Calculated properties

| Formula | Case | Functional | Remark | Greatest recoil energy of any of the slab's F atoms [eV] |
|---|---|---|---|---|
| restructured form of amorphous Al<sub>2</sub>O<sub>3</sub> with F | one impact of a neutral 50 eV Ar atom, normal incidence, impact line 0.41 Å from an Al atom 1.6 Å below the top and 1.94 Å from an O atom 0.8 Å below the top, slab at 0 K | r²SCAN molecular dynamics | one trajectory, not a mean; a learned potential made the glass | 4.28 |